Calculations on Nb5 Sn1 (space group #65) with AM05 yield a DOS near E$_F$ (about ±0.2 eV) of 0.878 states/eV per atom.
With PBEsol, we obtain for Ni2 Y1 Zn4 (space group #139) a DOS near E$_F$ (about ±0.2 eV) of 0.487 states/eV per atom, a polycrystalline shear modulus in the Voigt-Reuss-Hill approximation of 53.88 GPa, a VRH Young's modulus of 140.9 GPa, an elastic stiffness coefficient c$_{11}$ of 189.3 GPa, an elastic stiffness coefficient c$_{12}$ of 119.3 GPa and an elastic stiffness coefficient c$_{13}$ of 55.36 GPa.
With PBEsol, we obtain for the (11$\bar{2}$0) Cu1 Ga2 Ni3 Zr2 surface (space group #156) (10.2 Å thin film) a DOS near E$_F$ (about ±0.2 eV) of 0.756 states/eV per atom.
With r2SCAN, we obtain for Nb2CN (space group P-6m2) a DOS near E$_F$ (about ±0.2 eV) of 0.412 states/eV per atom.
Calculations on the (010) Al1 La2 Si1 surface (space group #38) (6.7 Å thin film) with r2SCAN+SOC yield a DOS near E$_F$ (about ±0.2 eV) of 1.221 states/eV per atom.
With r2SCAN+D3(BJ), we obtain for a sheet of TiOCl (titanium(III) oxide chloride) (space group #59) (number of layers: 2) a DOS near E$_F$ (about ±0.2 eV) of 0.525 states/eV per atom.
Calculations on the (100) surface of ScGaAl (space group Pnma) (9.9 Å film) with r2SCAN+rVV10 yield a DOS near E$_F$ (about ±0.2 eV) of 0.693 states/eV per atom.
Calculations on Ca3 Ga1 Zn2 (space group #123) with r2SCAN yield a DOS near E$_F$ (about ±0.2 eV) of 0.485 states/eV per atom.
Calculations on the (11$\bar{2}$0) Ir1 Sb1 surface (space group #194) (10.0 Å thin film) with HSE06 yield a DOS near E$_F$ (about ±0.2 eV) of 0.318 states/eV per atom.
Calculations on Cu1 Mg1 Ni1 Sc1 (space group #216) with TASK yield a DOS near E$_F$ (about ±0.2 eV) of 0.583 states/eV per atom and a mean magnitude of the group velocity on the Fermi surface of 6.068 10⁵ m/s.
With PBEsol, we obtain for Nb1 Ni1 Rh1 (space group #38) a DOS near E$_F$ (about ±0.2 eV) of 0.623 states/eV per atom.
Calculations on the (11$\bar{2}$0) Pd1 Rh2 Ru1 surface (space group #166) (4.0 Å thin film) with r2SCAN+SOC yield a DOS near E$_F$ (about ±0.2 eV) of 1.715 states/eV per atom.
With PBEsol, we obtain for the (100) Ag1 Cu1 W1 surface (space group #107) (10.9 Å thin film) a DOS near E$_F$ (about ±0.2 eV) of 0.621 states/eV per atom.
Calculations on a (110) film of PdNi2Zn3 (about 8 Å thick, with Pt for the outermost Ni) with BEEF-vdW (remark: doubtful) yield a DOS near E$_F$ (about ±0.2 eV) of 0.527 states/eV per atom.
With r2SCAN+D3(BJ), we obtain for the (001) surface of Rh4Pd (space group Immm) (20.2 Å film) a DOS near E$_F$ (about ±0.2 eV) of 1.633 states/eV per atom.
Calculations on the (110) Fe3 Mn1 Pd1 Pt1 surface (space group #25) (6.4 Å thin film) with r2SCAN yield a DOS near E$_F$ (about ±0.2 eV) of 0.558 states/eV per atom, a spin polarization near the Fermi level of -41.96 % and a largest on-site spin moment of 4.097 Bohr magnetons.
Calculations on Ag1 Nb1 S4 Ta1 (space group #156) with r2SCAN+D3(BJ)-ATM yield a DOS near E$_F$ (about ±0.2 eV) of 0.386 states/eV per atom.
Calculations on a sheet of Hf1 Te6 Ti1 Zr1 (space group #8) (layer count 1) with TASK yield a DOS near E$_F$ (about ±0.2 eV) of 0.242 states/eV per atom.
With PBEsol, we obtain for a (110) film of La5 Sc1 Zn4 (~8 Å thick, outermost Zn replaced by Cd) a DOS near E$_F$ (about ±0.2 eV) of 1.210 states/eV per atom.
With AM05, we obtain for BaMg2Au (space group R3m) a DOS near E$_F$ (about ±0.2 eV) of 0.590 states/eV per atom and a mean magnitude of the group velocity on the Fermi surface of 5.434 10⁵ m/s.
Calculations on the (110) Co1 Fe1 Ni3 surface (space group #107) (5.2 Å thin film) with r2SCAN yield a DOS near E$_F$ (about ±0.2 eV) of 0.840 states/eV per atom, a spin polarization near the Fermi level of -64.55 % and a largest on-site spin moment of 3.233 Bohr magnetons.
Calculations on Ti2CuAl4 (space group R3m) with HSE12 yield a DOS near E$_F$ (about ±0.2 eV) of 0.512 states/eV per atom.
Calculations on the (101) Cu3 Sc1 Y2 surface (space group #123) (12.7 Å thin film) with r2SCAN yield a DOS near E$_F$ (about ±0.2 eV) of 0.646 states/eV per atom.
Calculations on the (10$\bar{1}$0) Al6 Rh1 Zn2 surface (space group #189) (18.4 Å thin film) with r2SCAN yield a DOS near E$_F$ (about ±0.2 eV) of 0.333 states/eV per atom.